Simulation summary

Crystal, Space group, Method, Remark, Result
Y6Ge3Se2S, C2/m, PBEsol, -, DOS near EF (about ±0.4 eV) 0.291 states/eV per atom
GaBP2, P3m1, LDA, doubtful: it includes the strain energy of another functional's geometry, ΔHf -0.12 eV per atom
W2RuPt, Pmmm, r²SCAN, -, ΔHf -0.12 eV per atom
FeTaO4, F222, HSE06, -, ΔHf -2.45 eV per atom